DFT results

When adsorbed cyclo-CH(O)CHCHCHCH on the (321) surface of molybdenum is calculated with rev-vdW-DF2, the minimum adsorbate–surface O–Mo distance is 2.09 angstrom, the minimum adsorbate–surface C–Mo distance is 2.22 angstrom, the intra-adsorbate O–C bond length is 1.47 angstrom and the largest C-C bond length inside the adsorbate is 1.59 angstrom.